Calculated properties

interstitial O in a stack of amorphous HfO2 and amorphous SiO2 between TiN(001) electrodes with 1.7 more O per nm² (3.2 Å inside the electrode from interface 1 (with the amorphous HfO2), 8.6×10¹³ per cm²) was studied in HSE (remark: one site in one model; not checked against measurements), where its E_f(EF,electrode) relative to molecular O2 equals 1.64 eV. the aqueous cleavage of the Si-O bond of Si(OSiH3)2(OH)-OSiH3 (a cluster model of SiO2) by F⁻ with NH4⁺ (3 further explicit waters, etchant at 1 mol/L, its parts already together, associative path) was studied in r²SCAN-D4/SMD//B3LYP-D4 (remark: this method missed its lab check), where its ΔG of the reactant complex vs. separated reactants (25 °C) equals 12.8 kJ/mol, its G(TS1) − G(separated reactants) for Si–F formation at 25 °C equals 38.6 kJ/mol, its Gibbs free energy of the intermediate (adduct) relative to the separated reactants at 25 °C equals 23.3 kJ/mol, its Gibbs free energy of TS2 (Si–O bond cleavage) relative to the separated reactants at 25 °C equals 63.7 kJ/mol and its Gibbs free energy of the product complex relative to the separated reactants at 25 °C equals 18.8 kJ/mol. Within RPBE, pseudomorphic Co on Pd(110) (remark: the same calculation in r2SCAN+rVV10 missed its lab check on wetting; the slab's magnetism may be an artefact; two layers have merged into one denser, buckled layer) is found to have a formation energy per atom of monolayer 3 relative to the unstrained bulk metal of -0.32 eV. Within ωB97X-D3(BJ), gaseous ZrF4(PH3)⁻ (doublet, anion of: tetrafluoro(phosphine)zirconium) is found to have a Hirshfeld atomic charge of Zr of 0.52 e, a partial charge per F atom (Hirshfeld) of -0.35 e, a Hirshfeld fragment charge q(phosphine) of -0.11 e, an unpaired spin population on zirconium from Hirshfeld analysis of 0.51, a lowest spin population on an individual fluorine atom from Hirshfeld analysis of 0.01 and a highest Hirshfeld atomic spin density on any F atom of 0.04. (Ca, Ti)-codoped w-AlN with Ca on 16.7% and Ti on 16.7% of cation sites (σ = 0, Al32Ca8Ti8N48 SQS (one configuration), homogeneous P reversal, wurtzite → h-BN-like → inverted wurtzite) was studied in GGA-PBEsol (remark: not checked against measurements), where its switching barrier Eb equals 129.9 meV per formula unit, its energy of the switched state referenced to the as-built state, dopants staying on the same sites equals -4.9 meV per formula unit and its half of the polarisation reversal 2P_s along the c-axis equals 117.7 μC/cm². Within r²SCAN-D4/SMD//B3LYP-D4 with no outer waters, the reaction [Ru(H2O)6]³⁺ + HO2⁻ ⇌ [Ru(HO2)(H2O)5]²⁺ + H2O in aqueous solution (ligand, in any protonation state: peroxide) (remark: the same calculation in ωB97M-V/SMD missed its lab check; the method's mean absolute error on like measurements is 8.8 log units) is found to have a decadic logarithm of the complexation constant at 25 °C of 34.5. An O atom (bonded to 1 In, 1 Ga and 1 Zn at 1.82 to 2.17 Å) in amorphous InGaZnO4 of low density (4.75 g/cm³) (defect-free, quenched sample 5) was studied in r²SCAN with semicore states (remark: such values missed their lab check; a learned potential made the glass), where its electric quadrupole coupling constant C_Q of the O-17 nucleus equals 3.91 MHz. the Cl_Si substitutional defect at the (114) symmetric [1-10]-tilt grain boundary in C11b WSi2 (on the Si site under the strongest compression, 1 solute/0.82 nm²) was studied in r²SCAN (remark: not checked against measurements; the solute relaxes over 1 Å off that site), where its segregation energy relative to a substitutional site in bulk WSi2 (negative = favorable segregation) equals -0.43 eV.